Simulation summary

- Al$_2$(SeO$_4$)$_3$(10-14) surface in R-3, No. 148, O termination above O and AlO: DFT-r2SCAN outward displacement of the outermost O atoms relative to the slab centre 0.08 Å
- BaAl$_2$Sb$_2$O$_7$(01-12) surface in R32, No. 155, SbO termination above O: DFT-r2SCAN outward displacement of the outermost Sb atoms relative to the slab centre -0.12 Å, outward displacement of the outermost O atoms relative to the slab centre 0.08 Å
- NaCl-type BaTe(1 0 0) surface, BaTe termination above BaTe: r²SCAN+rVV10 outward displacement of the outermost Ba atoms relative to the slab centre -0.07 Å, outward displacement of the outermost Te atoms relative to the slab centre 0.01 Å
- Sb$_3$Se$_4$(2 0 -1) surface in C2/m, No. 12, Sb termination above Se: r²SCAN+rVV10 outward displacement of the outermost Sb atoms relative to the slab centre 0.03 Å
- Ni3Pb2S2 in R-3m, (0001) surface, ending in half a plane of Pb over S: DFT-r2SCAN outward displacement of the outermost Pb atoms relative to the slab centre -0.11 Å
- RbZn2(HPO4)(PO4) in P-1, (010) surface, ending in H over ZnO2: DFT-r2SCAN outward displacement of the outermost H atoms relative to the slab centre 0.62 Å
- BaAu$_2$GeS$_4$(0 1 1) surface in C222$_1$, No. 20, AuS termination above 3 S: DFT-r2SCAN outward displacement of the outermost S atoms relative to the slab centre -0.02 Å, outward displacement of the outermost Au atoms relative to the slab centre -0.03 Å
- Sr$_3$P$_{14}$(0 1 0) surface in P2$_1$/c, No. 14, a half-occupied layer of SrP$_2$ termination above P: DFT-r2SCAN outward displacement of the outermost P atoms relative to the slab centre -0.06 Å, outward displacement of the outermost Sr atoms relative to the slab centre -0.43 Å
- Sc$_2$V$_3$O$_8$(0 1 -1) surface in P-1, No. 2, O termination above O and ScV: r²SCAN+U outward displacement of the outermost O atoms relative to the slab centre 0.03 Å
- V$_3$Mn$_2$Ru(1 0 3) surface in P4/mmm, No. 123, V$_3$Mn$_2$Ru termination above V$_3$Mn$_2$Ru: DFT-r2SCAN outward displacement of the outermost Mn atoms relative to the slab centre -0.03 Å, outward displacement of the outermost Ru atoms relative to the slab centre -0.20 Å
- YbGa$_2$Al$_2$(1 0 3) surface in I4/mmm, No. 139, Al termination above Ga: DFT-r2SCAN outward displacement of the outermost Al atoms relative to the slab centre -0.16 Å
- Bi$_2$InS$_4$(1 0 0) surface in Pbam, No. 55, S termination above S and Bi: DFT-r2SCAN outward displacement of the outermost S atoms relative to the slab centre -0.09 Å
- TiVF$_6$(1 0 0) surface in Fm-3m, No. 225, F termination above TiVF$_4$: r²SCAN+U outward displacement of the outermost F atoms relative to the slab centre -0.01 Å
- A15 Mo3Sn in Pm-3n, (111) surface, ending in half a plane of Sn over 3 Mo: DFT-r2SCAN outward displacement of the outermost Sn atoms relative to the slab centre 0.07 Å
- KNaGeO$_3$(0 1 0) surface in Pna2$_1$, No. 33, K termination above O: DFT-r2SCAN outward displacement of the outermost K atoms relative to the slab centre 0.06 Å
- PtGeSe(1 0 0) surface in Pca2$_1$, No. 29, GeSe termination above Pt: DFT-r2SCAN outward displacement of the outermost Se atoms relative to the slab centre 0.10 Å, outward displacement of the outermost Ge atoms relative to the slab centre -0.30 Å
- fluorite-type CoF$_2$(1 1 0) surface, CoF$_2$ termination above CoF$_2$: r²SCAN+U outward displacement of the outermost F atoms relative to the slab centre 0.03 Å, outward displacement of the outermost Co atoms relative to the slab centre -0.17 Å
- CdSiP$_2$(1 1 0) surface in I-42d, No. 122, P termination above CdSi: DFT-r2SCAN outward displacement of the outermost P atoms relative to the slab centre 0.30 Å
- YRh$_2$Ge$_2$(1 0 1) surface in I4/mmm, No. 139, a half-occupied layer of Y termination above Rh: DFT-r2SCAN outward displacement of the outermost Y atoms relative to the slab centre -0.34 Å
- monazite-type CePO$_4$(0 0 1) surface, O termination above 2 O: r²SCAN+U outward displacement of the outermost O atoms relative to the slab centre -0.03 Å
- La$_2$Mo$_3$O$_{12}$(0 1 0) surface in C2/c, No. 15, 4 O termination above 2 O: DFT-r2SCAN outward displacement of the outermost O atoms relative to the slab centre -0.02 Å
- BaPt$_4$Si$_4$(1 0 0) surface in I4/m, No. 87, a half-occupied layer of Ba termination above 2 Si: DFT-r2SCAN outward displacement of the outermost Ba atoms relative to the slab centre -0.08 Å
- Sc2Te3 in Immm, (011) surface, ending in Te over Sc, Te and Sc: r²SCAN+rVV10 outward displacement of the outermost Te atoms relative to the slab centre 0.03 Å
- C$_{11}$H$_{18}$CdO$_{10}$(1 0 1) surface in P-1, No. 2, H (out of CdC$_{11}$H$_5$O$_5$) termination above a half-occupied layer of H, O, 2 H, 2 H, a half-occupied layer of H, 2 O, CdC$_{11}$H$_4$O$_5$ (out of CdC$_{11}$H$_5$O$_5$) and 3 H: r²SCAN+rVV10 outward displacement of the outermost H atoms relative to the slab centre -1.10 Å
- CuZn(OH)3Cl in P21/m, (001) surface, ending in Cl over 3 H: r²SCAN+rVV10 outward displacement of the outermost Cl atoms relative to the slab centre -0.06 Å
- GaAlSb$_2$(1 1 0) surface in I-42d, No. 122, GaAlSb$_2$ termination above GaAlSb$_2$: r²SCAN+rVV10 outward displacement of the outermost Sb atoms relative to the slab centre 0.27 Å, outward displacement of the outermost Ga atoms relative to the slab centre -0.51 Å, outward displacement of the outermost Al atoms relative to the slab centre -0.52 Å
- CaF2-type CoSi$_2$(1 0 0) surface, a half-occupied layer of Co termination above 2 Si: DFT-r2SCAN outward displacement of the outermost Co atoms relative to the slab centre -0.16 Å
- Y$_4$C$_5$(1 0 0) surface in Pbam, No. 55, Y termination above C: DFT-r2SCAN outward displacement of the outermost Y atoms relative to the slab centre -0.03 Å
- mitscherlichite (K$_2$CuCl$_4$·2H$_2$O), (1 0 1)-oriented surface, H termination above Cl: DFT-r2SCAN outward displacement of the outermost H atoms relative to the slab centre 0.17 Å
- BaGa$_4$(1 1 2) surface in I4/mmm, No. 139, Ga termination above BaGa$_2$: DFT-r2SCAN outward displacement of the outermost Ga atoms relative to the slab centre -0.20 Å
- Sc$_4$Te$_4$Se(3 1 -2) surface in C2/m, No. 12, Sc termination above Sc$_2$Te$_4$Se: r²SCAN+rVV10 outward displacement of the outermost Sc atoms relative to the slab centre -0.31 Å
- Ti$_2$NbP(1 0 0) surface in Cmcm, No. 63, Ti$_2$NbP termination above Ti$_2$NbP: DFT-r2SCAN outward displacement of the outermost Ti atoms relative to the slab centre -0.01 Å, outward displacement of the outermost P atoms relative to the slab centre 0.09 Å, outward displacement of the outermost Nb atoms relative to the slab centre -0.25 Å